First-principles data

- ordered GeS$_{1.5}$Te$_{0.5}$ [No. 156]: rVV10 lowest zone-center optical phonon frequency (negative if imaginary) 26.88 cm^-1
- Zn$_{2}$SrBaSi$_{2}$ [No. 164]: HSE12 elastic stiffness constant C$_{44}$ 36.50 GPa, ν$_{H}$ 0.180, polycrystalline longitudinal elastic wave velocity v$_{l}$ 4.836 km/s, aggregate shear-wave velocity V$_{S}$ 3.020 km/s, Debye temperature from elastic wave velocities 336.4 K
- Ti$_{2}$Se$_{3}$ [No. 167]: LDA (VWN) mean density of states in a window of roughly ±0.2 eV centred on E$_{F}$ 0.806 states/eV per atom
- Cu$_{2}$YLaS$_{4}$ [No. 164], +0.75% biaxial strain parallel to (11$\bar{2}$0): PBEsol V/N 26.9 Å^3/atom
- ZnMg$_{2}$O$_{3}$ [No. 71]: mBJ theoretical smallest direct gap 5.477 eV
- LiTiNO [P-6m2]: LDA elastic stiffness constant C$_{13}$ 71.65 GPa, elastic stiffness constant C$_{33}$ 536.8 GPa, elastic stiffness constant C$_{44}$ 119.6 GPa, ν$_{H}$ 0.333
- Al$_{2}$GaP$_{2}$As [No. 156], uniaxial strain ∥ [11$\bar{2}$0]: +1%: r2SCAN lowest zone-center optical phonon frequency (negative if imaginary) 73.36 cm^-1, direction-averaged lattice contribution to the thermal conductivity at 300 K 43.65 W/(m K), phonon thermal conductivity κ$_{ph}$ in the plane normal to c at 300 K 48.94 W/(m K), lattice thermal conductivity parallel to c (300 K) 33.09 W/(m K), lattice thermal conductivity (κ$_{xx}$ + κ$_{yy}$ + κ$_{zz}$)/3 at 300 K with one isotope per element 44.33 W/(m K)
- HfRh2Zn [Immm]: OFR2 mean density of states in a window of roughly ±0.4 eV centred on E$_{F}$ 0.276 states/eV per atom
- AsH [Cm]: PBEsol+D3 (remark: doubtful: it relaxed to a cell whose proportions differ from the given one's by over 8%) V/N 14.7 Å^3/atom
- PdTa$_{2}$Sb$_{3}$ [No. 115]: OFR2 E$_{f}$ -0.14 eV/atom
- ordered In$_{0.2}$Al$_{0.8}$Sb [No. 119], -0.8% biaxial strain parallel to (001): HSE06 theoretical bandgap 1.65 eV
- RuNbK$_{2}$O$_{6}$ [No. 225]: LDA (remark: doubtful: it includes the strain energy of another functional's geometry) E$_{f}$ -2.26 eV/atom
- ordered HgS$_{0.2}$Se$_{0.8}$ [No. 160]: Stillinger-Weber (force field) bulk modulus K 55 GPa
- Co$_{2}$CaSi$_{2}$ [No. 139], uniaxial strain ∥ [110]: +3%: LDA mean density of states in a window of roughly ±0.2 eV centred on E$_{F}$ 0.551 states/eV per atom, E$_{strain}$ 9.506 meV/atom, σ$_{uniaxial}$ (tensile > 0) 6.665 GPa
- TaZr2TiN4 [Cmmm]: PBEsol mean density of states in a window of roughly ±0.2 eV centred on E$_{F}$ 0.399 states/eV per atom, isotropic shear modulus μ (Hill approximation) 172.3 GPa, Young's modulus (Voigt–Reuss–Hill average) 431.0 GPa, ν$_{H}$ 0.251, polycrystalline longitudinal elastic wave velocity v$_{l}$ 7.627 km/s, aggregate shear-wave velocity V$_{S}$ 4.397 km/s
- TiNb2Sn [P42/mmc]: optB88-vdW (remark: doubtful: it includes the strain energy of another functional's geometry) E$_{f}$ -0.17 eV/atom